Computed values

crystal  system  method  remark  C 1s core-level binding energy (CLBE, from the surface's pre-adsorption vacuum level, aligned to one measured peak) [eV]
hydroxylated wurtzite ZnO(101̄0) with 3.0 terminal OH, 3.0 bridging OH and 3.0 H₂O per nm²  C atom (in C8H25HfN4; bonded to 3 H and N; one of 8 alike) of reacted Hf(NMe2)4 (turned into C8H25HfN4 (with H from the slab, on O)), θ = 0.75 nm⁻²  PBEsol ΔSCF on r2SCAN+rVV10 geometries  its lab check passed, but had no case like this; other products may be lower  290.23